With HSE, we obtain for iron in an interstitial position (Fe_i) in hexagonal GaN (charge +3, spin 5/2, about C3v symmetry, nucleus: Ga with 4 N at 1.93 to 2.02 Å, 4.21 Å from the atom with the most spin, mean of 3 alike) (remark: the isotropic part lacks core polarization) an isotropic hyperfine parameter a(⁶⁹Ga) of 0.78 MHz and an anisotropic part (A∥ − a_iso)/2 of the ⁶⁹Ga hyperfine interaction of 0.73 MHz.